Computed values

Crystal; Symmetry; System; Method; Remark; Result
ZrNbGa; I4/mmm; -; r2SCAN+SOC; -; density of states within about 0.4 eV of the Fermi level 0.753 states/eV per atom
Ca4Co8Ga11Ge; Imm2, No. 44; -; mBEEF; -; density of states within about 0.4 eV of the Fermi level 0.582 states/eV per atom
NbFe4Rh; F-43m, No. 216; Mn-for-Nb substitution (Mn_Nb), 1 in 4; r²SCAN; -; "density of states within about 0.4 eV of the Fermi level 0.768 states/eV per atom; spin polarisation near the Fermi level -48.40 %; net spin moment of the cell 45.4 μB; largest spin moment on one atom 3.978 μB"
Co5NiS8; F-43m, No. 216; -; HSE06; doubtful: the cells may be in different spin or electronic states, so their differences needn't come from the stated change; density of states within about 0.4 eV of the Fermi level 0.416 states/eV per atom
TiMoSe4; -; sheet; LDA; -; density of states within about 0.4 eV of the Fermi level 0.649 states/eV per atom
BaMgZn2Al2; P-3m1, No. 164; In-for-Zn substitution (In_Zn), 1 in 8; HSE06; -; density of states within about 0.4 eV of the Fermi level 0.405 states/eV per atom
Nb2WS5Se; Cm, No. 8; -; HISS; -; density of states within about 0.4 eV of the Fermi level 0.454 states/eV per atom
MnZnSnSe4; Imma, No. 74; Al-for-Zn substitution (Al_Zn), 1 in 4; PBEsol; -; "density of states within about 0.4 eV of the Fermi level 0.407 states/eV per atom; spin polarisation near the Fermi level 25.44 %; net spin moment of the cell 16.51 μB; largest spin moment on one atom 3.902 μB"
SrCa2LaIr; P2/m; Pt substituting for Ir, 1 in 6; HSEsol; -; density of states within about 0.4 eV of the Fermi level 0.606 states/eV per atom
BeNi2Si; P4/mmm; neutral Si vacancy, 32-atom cell; PBEsol; -; density of states within about 0.4 eV of the Fermi level 0.496 states/eV per atom
Hf2Ta5C7; R-3m, No. 166; B-for-C substitution (B_C) (site 4 of 4), 14.3% B; AM05; -; density of states within about 0.4 eV of the Fermi level 0.285 states/eV per atom
HfTi4NbN6; P3m1, No. 156; Mn-for-Ti substitution (Mn_Ti) (site 1 of 4), 1 in 16; r²SCAN; doubtful: the cells may differ in a second way, such as a distortion that only some of them made, so their differences needn't come from the stated change; "density of states within about 0.4 eV of the Fermi level 0.385 states/eV per atom; spin polarisation near the Fermi level -1.72 %"